DFT results

- amorphous SiO2 with 4.1 F per nm², etch step (*O)3SiF + CF4(g) → (*O)2SiF2 + *OCF3 (CF4 breaking the Si-O back bond), at the Si that starts bonded to F at 1.56, O at 1.61, O at 1.62 and O at 1.64 Å, whose 1.64 Å bond breaks, 1.45 nm² cell: r2SCAN+rVV10 (remark: one patch of a glass that a learned potential made; one site of one small amorphous model; the surface is metastable, as it has a lower form; charges from the smooth valence density) q_Bader(reacting O) at the TS -1.55 e, q_Bader(reacting Si) at the TS 3.28 e, q_Bader(reacting C) at the TS 2.61 e, q_Bader(reacting F) at the TS -0.82 e